Task: estimate the r2SCAN result for a neutral Rh vacancy defect (11-fold site) in CaRh6Ge3Sb (P-6m2) (supercell of 33 atoms).
Answer: average DOS within approximately ±0.4 eV of the Fermi level 0.385 states/eV per atom

Task: estimate the PBEsol result for Ba2Y2TeSe3H2 (Fmmm).
Answer: average volume per atom 26.7 A^3/atom

Task: estimate the HSE06 result for Mg substituting for Si (site 4 of 5) in 15R-SiC (R3m) (1 in 35).
Answer: computed maximum gap around the Fermi energy 1.824 eV, computed ε(lowest unoccupied) − ε(highest occupied) 0.000 eV, net magnetic moment of the simulation cell (spin only) 2 Bohr magnetons and largest atomic spin magnetic moment 0.296 Bohr magnetons
Experimentally, undoped SiC (15R, R3m) has a band gap of 2.9 eV (300 K).

Q: What does mBEEF give for a neutral Se interstitial in Hf4TiS4Se6 (P3m1) (45-atom cell, from the pure elements) (remark: doubtful: it includes the strain energy of another functional's geometry)?
A: The formation energy E_f is 2.23 eV.

Q: What does r2SCAN give for K3Ag3Sb2 (R-3m)?
A: The bulk modulus B is 22 GPa.

Task: estimate the r2SCAN result for SrSiO3 (strontium metasilicate) (Pm-3m).
Answer: a-axis lattice constant 3.658 angstrom

Q: What does r2SCAN give for the (110) surface of BaSr4Ca (P4/mmm) (13.3 Å film) (remark: doubtful: the cells may differ in a second way, such as a distortion that only some of them made, so their differences needn't come from the stated change)?
A: The γ_surf is 0.38 J/m².

Q: What does TM give for a Pd-on-Mo substitution (6-fold site) in molybdenum boride Mo3B2 (P4/mbm) (substitution level 1/18) (remark: doubtful: it includes the strain energy of another functional's geometry)?
A: The substitutional energy is 1.79 eV.